First-principles data

| Formula | Space group | System | Functional | Remark | Result |
|---|---|---|---|---|---|
| ordered W0.5Mo0.5O3 | Pm | (001) in-plane biaxial strain of +1.2% | rev-vdW-DF2 | - | E(ε) − E(0) 3.135 meV/atom; mean in-plane stress σ∥ (positive = tensile) 3.367 GPa |
| ordered MgSn0.5Si0.5O3 | R3 | - | DFT-PBE | - | stiffness matrix element C33 252.6 GPa; stiffness matrix element C44 73.02 GPa; isotropic Poisson ratio (VRH) 0.259; longitudinal sound velocity vl (polycrystalline) 7.679 km/s; speed of sound (shear waves, polycrystal) 4.383 km/s; θD from the mean sound velocity 666.7 K |
| P | - | sheet, -0.8% biaxial strain in its plane | DFT-PBE | - | ionization potential (IP) 5.0 eV |
| ordered Hf0.25Ti0.75O2 | P2/m | - | DFT-PBEsol | doubtful | me* 0.88 m0 |
| ScGaB2N4 | P-42m | -0.8% uniaxial strain along [110] | DFT-PBEsol | - | me* 1.15 m0 |
| CaZnSeTe | P3m1 | - | MACE-MPA-0 (machine-learned potential) | - | Voigt–Reuss–Hill shear modulus 7.37 GPa; aggregate Young's modulus Y (VRH) 20.64 GPa; stiffness matrix element C11 46.69 GPa; stiffness matrix element C12 26.18 GPa; stiffness matrix element C13 28.36 GPa; stiffness matrix element C33 54.51 GPa |
| ScPb2TaS6 | Fm-3m | - | DFT-PBE | - | cell volume per atom 24 A^3/atom |
| LiPtIn2 | Fm-3m | - | PET-OMat-S (machine-learned potential) | - | formation energy from the elements -0.5 eV per atom |